ScInS3 [No. 36] / r²SCAN+rVV10 / lattice thermal conductivity in its best direction at 300 K by the Boltzmann equation in r2SCAN 8.29 W/(m K)
Ca2Y2O5 [No. 64] / DFT (r2SCAN) / lattice thermal conductivity in its best direction at 300 K by the Boltzmann equation in r2SCAN 3.67 W/(m K)
CrZrO4 [No. 88] / r²SCAN+U / energy of formation -2.86 eV per atom
InAlSb2 [No. 115], temperature: 300, mass of: In, mass: 69.7 / Boltzmann equation in r²SCAN+rVV10, with In's mass set to 69.7 / mean lattice thermal conductivity at 300 K by the Boltzmann equation in r2SCAN, with one element's mass changed 24.03 W/(m K) / lattice thermal conductivity in its best direction at 300 K by the Boltzmann equation in r2SCAN, with one element's mass changed 25.42 W/(m K) / lattice thermal conductivity in its worst direction at 300 K by the Boltzmann equation in r2SCAN, with one element's mass changed 21.23 W/(m K) / ratio of the best direction's lattice thermal conductivity to the worst's at 300 K by the Boltzmann equation in r2SCAN, with one element's mass changed 1.20 / mean lattice thermal conductivity with one isotope of each element at 300 K by the Boltzmann equation in r2SCAN, with one element's mass changed 24.34 W/(m K) / mean width of the phonons, as a share of their frequency, at 300 K by the Boltzmann equation in r2SCAN, with one element's mass changed 0.48 %